Simulation summary

Within r2SCAN+rVV10, layered hexagonal (held flat) GaN with Mg on 8.33% of the cation sites and Sn on 8.33% of the cation sites (stress-free, one quasi-random Ga40Mg4Sn4N48 cell) is found to have an effective coordination number of Ga of 3.6, an average bond length of Ga of 1.950 angstrom, an effective coordination number of Mg of 4.2, an average bond length of Mg of 2.085 angstrom, an effective coordination number of Sn of 4.4 and an average bond length of Sn of 2.078 angstrom.
zinc-blende-type GaN alloyed with Sr and Ge at cation fractions of 8.33% and 8.33%, respectively (fully relaxed Ga40Sr4Ge4N48 supercell, one special quasi-random structure) was studied in r2SCAN+rVV10, where its effective coordination number of Ga equals 3.9, its average bond length of Ga equals 1.952 angstrom, its effective coordination number of Ge equals 3.9, its average bond length of Ge equals 1.889 angstrom, its effective coordination number of Sr equals 4.0 and its average bond length of Sr equals 2.364 angstrom.